Computed values

tetragonal actinium thorium vanadium nitride Ac2ThV2N6 [#139], (001) slab; r2SCAN meta-GGA; WF 1.90 eV
monoclinic vanadium gallium carbide V8GaC4 [#12], (31-1) slab; r2SCAN+rVV10; γ_surf 2.77 J/m^2
cubic O8 Te3 Th1 [#206]; HSE06 hybrid DFT; formation enthalpy -1.70 eV per atom
CoPSe [Pbca]; HSE06 hybrid DFT; theoretical band gap 1.47 eV
TlIn2F7 [C2/m]; r2SCAN+rVV10; G 29 GPa; Young modulus 74 GPa
tetragonal intermetallic Ti2ZnAl [#123], (203) slab; DFT (PBEsol); WF 4.25 eV
CdZnHf4N3 [P3m1]; r2SCAN meta-GGA; bulk elastic modulus 161 GPa
triclinic beryllium platinum bromide BePtBr6 [#1]; r2SCAN meta-GGA; bulk elastic modulus 7 GPa
Al2S3 [R-3c]; HSE06 hybrid DFT; theoretical band gap 3.37 eV; vs lab value: Al2S3 (α, P61): band gap = 4.1 eV (300 K)
trigonal potassium titanium tin antimonide KTi3SnSb2 [#164]; r2SCAN+rVV10; atomic volume 25.1 Å³ per atom
orthorhombic Ag1 Al1 S1 Se1 [#33]; DD-r2SCANH with spin-orbit coupling; excess of the smallest direct bandgap over the fundamental bandgap at the DD-r2SCANH level 0.00 eV
Li2CdSiSe4 [Pna21]; HSE06 hybrid DFT; theoretical minimum direct band gap 3.26 eV; theoretical band gap in the presence of spin-orbit coupling 3.23 eV
Ti2SiN [P63/mmc]; r2SCAN meta-GGA; magnetic moment 0.00 μB/atom
monoclinic Ba3 Se1 Si3 Sn1 [#9], (010) slab; r2SCAN+rVV10; γ_surf 0.57 J/m^2
trigonal zirconium oxide Zr11O6 [#157]; r2SCAN meta-GGA; crystallographic density Dx 6.75 g cm⁻³; decomposition energy (negative if stable) 79 meV atom⁻¹; atomisation energy per atom 6.70 eV per atom; electronic DOS g(EF) 0.38 per eV per atom
Yb3Ga2As2S2 [R-3m]; r2SCAN meta-GGA; magnetic moment 0.00 μB/atom